Calculated properties

Compound; Case; Functional; Remark; ⟨M–O⟩ bond length of 3-coordinated O at the negative polar (P⁻) termination [Å]; ⟨q_Bader⟩ of O bound to 3 cations at the P− face [e]; Mean M–(μ_1-OH) distance on the P− side [Å]; Mean Bader charge on OH bonded to 1 cation at the negative polar face [e]; Average cation–OH bond length for 2-fold coordinated OH on the negative polar surface [Å]; Mean Bader charge on OH bonded to 2 cations at the negative polar face [e]
unsupported 6-cation-layer (001) slab cleaved from ferroelectric o-HfO2 (Pca21); c as the polar axis, uptake of 4 H2O per surface plus transfer of 1 H⁺ from the positive to the negative surface, cell area 26 Å²; r2SCAN+rVV10; not checked against measurements; 2.10; -1.32; 2.15; -0.68; 2.15; -0.68